Mg₂FeSbO₆ [R3, no. 146] by Boltzmann equation in r2SCAN+U (remark: without scattering by spins) -> lattice thermal conductivity anisotropy κ_max/κ_min at 300 K (r2SCAN+U, BTE) 1.08, lowest directional κL at 300 K (r2SCAN+U, phonon BTE) 11.95 W/m-K, directionally averaged κL at 300 K (BTE, r2SCAN+U) 12.27 W/m-K, average κ_lat (r2SCAN+U, 300 K, grain size 20 nm) 3.8 W/m-K
LaMoO4 [C2/c] by Boltzmann equation in r2SCAN+U (remark: without scattering by spins) -> lattice thermal conductivity anisotropy κ_max/κ_min at 300 K (r2SCAN+U, BTE) 1.35, lowest directional κL at 300 K (r2SCAN+U, phonon BTE) 2.58 W/m-K, average κ_lat (r2SCAN+U, 300 K) 3.06 W/m-K
HfVO₄ [C2/m, no. 12] by Boltzmann equation in r2SCAN+U (remark: without scattering by spins) -> lattice thermal conductivity anisotropy κ_max/κ_min at 300 K (r2SCAN+U, BTE) 1.77, lowest directional κL at 300 K (r2SCAN+U, phonon BTE) 5.55 W/m-K, average κ_lat (r2SCAN+U, 300 K) 7.47 W/m-K
TbBiV₂W₂O₁₂ [Pc, no. 7] by Boltzmann equation in r2SCAN+U (remark: without scattering by spins) -> lattice thermal conductivity anisotropy κ_max/κ_min at 300 K (r2SCAN+U, BTE) 1.41, lowest directional κL at 300 K (r2SCAN+U, phonon BTE) 2.85 W/m-K, average κ_lat (r2SCAN+U, 300 K) 3.36 W/m-K